DFT results

crystal & symmetry & method & bulk modulus B0 [GPa] & measured \\
\hline
Al1 Ga3 P4 & P-4m2, No. 115 & DFT-r2SCAN & 89 & - \\
Hf1 N8 Si5 & I-4, No. 82 & GFN1-xTB (tight binding) & 189 & - \\
zinc-blende GaP & F-43m & DFT-r2SCAN & 90 & bulk modulus = 90 GPa (zincblende, 300 K) \\
Hf1 N4 Nb2 Zr1 & Pmm2, No. 25 & MACE-MPA-0 (machine-learned potential) & 309 & - \\